Simulation summary

formula; case; theory; force pulling the MgF3 back (at 74.6 fs) [eV/Å]
fluorinated MgO(111), with 13.1 bridging F per nm²; recoil ejection of MgF3 from the surface, Mg at z_top − 0.96 Å (z_top = highest atom), MgF₃ kicked as one unit along the outward normal with its shared ligands, bonded to the surface via 3 Mg-O and 6 F-Mg, A = 0.91 nm², T = 0 K, 19.11 eV recoil, single trajectory; r²SCAN molecular dynamics; 1.70